{"formula": "In3Al3As4P2", "sg": "Cm", "case": "at 1.5 GPa", "xc": "evGW@r²SCAN", "computed direct band gap [eV]": 1.959}
{"formula": "ordered BaIn1.5Ga0.5O4", "sg": "P3", "xc": "HSE06", "computed direct band gap [eV]": 3.183, "harmonic average of the effective mass of holes over crystal directions [m_e]": 0.979}
{"formula": "Sn3As4", "sg": "P-43m", "case": "at 2 GPa", "xc": "LDA", "computed direct band gap [eV]": 0.604}
{"formula": "ordered Cs0.5Rb1.5Cd2OSe2", "sg": "P1", "xc": "GW (G₀W₀@r²SCAN)", "computed direct band gap [eV]": 2.544}
{"formula": "YScO4", "sg": "Cm", "case": "+0.5% biaxial strain in the (001) plane", "xc": "PBEsol", "computed direct band gap [eV]": 3.487}
{"formula": "double perovskite Ca3WO6", "case": "-1.2% uniaxial strain along [100]", "xc": "MS2", "computed direct band gap [eV]": 3.540}
{"formula": "delafossite CuAlO2", "sg": "R-3m", "xc": "PBEsol", "computed direct band gap [eV]": 2.541}
{"formula": "LuScH4F2", "sg": "I4/mmm", "xc": "HSE06", "computed direct band gap [eV]": 3.858}
{"formula": "ordered Cd0.25Hg0.25Zn0.5S0.75Se0.25", "sg": "Cm", "xc": "vdW-DF-cx", "computed direct band gap [eV]": 0.695}
{"formula": "SnP", "sg": "Cmc21", "xc": "r²SCAN+rVV10", "computed direct band gap [eV]": 0.899}
{"formula": "CH8AsN3O4", "sg": "P21/c", "case": "at 4 GPa", "xc": "HSE06+D3", "computed direct band gap [eV]": 5.780}
{"formula": "ordered Zn0.5Cd0.5GePAs", "sg": "C2", "case": "+1.5% shear strain between [010] and [100]", "xc": "HSE06", "computed direct band gap [eV]": 1.276, "harmonic average of the effective mass of holes over crystal directions [m_e]": 0.182, "elastic strain energy [meV/atom]": 0.868, "shear component of the stress tensor [GPa]": 0.821}
{"formula": "GaAl4P5", "sg": "I-4m2", "xc": "DSH", "computed direct band gap [eV]": 2.647}
{"formula": "C10H10O4Se2", "sg": "P-1", "xc": "HSE06+D3", "computed direct band gap [eV]": 4.000, "harmonic average of the effective mass of holes over crystal directions [m_e]": 1.471}
{"formula": "Li2MgSi", "sg": "F-43m", "xc": "PBEsol0", "computed direct band gap [eV]": 3.273}
{"formula": "Cs2KSnOF5", "sg": "I4mm", "case": "-1.6% uniaxial strain along [110]", "xc": "HSE12", "computed direct band gap [eV]": 5.239}